Q: What does r2SCAN ΔSCF on r2SCAN+rVV10 geometries give for a surface Zr atom (bonded to 6 O, and to O of the adsorbate; 1.3 Å below the adsorbate-free surface's top heavy atom) beside intact adsorbed iPrOH on pristine monoclinic ZrO₂(1̄11) (surface concentration Γ = 0.75 nm⁻²) (remark: its lab check passed, but had no case like this; less sure for a transition metal in a compound)?
A: The ΔEB(Zr 3d5/2) relative to the substrate line is 0.04 eV, the Zr 3d5/2 BE shift from the substrate line (initial-state part only) is -0.04 eV and the final-state term of ΔEB(Zr 3d5/2) relative to the substrate peak is 0.08 eV.